Simulation summary

HCOOH* → HCO* + OH* on (CH3)3CN-precovered Mo(110) (2.9 (CH3)3CN/nm²), cell cross-section 1.75 nm^2
functional: harmonic transition-state theory on optB88-vdW//rev-vdW-DF2
remark: the same calculation in rev-vdW-DF2 missed its lab check on clean surfaces' barriers
log10 of the forward rate coefficient in s⁻¹ at 200 °C: 10.5
log10 of the forward rate coefficient in s⁻¹ at 300 °C: 11.0
log10 of the forward rate coefficient in s⁻¹ at 400 °C: 11.3
lg(k_rev/s⁻¹) at 300 °C, site-normalised, unit coverages: -3.0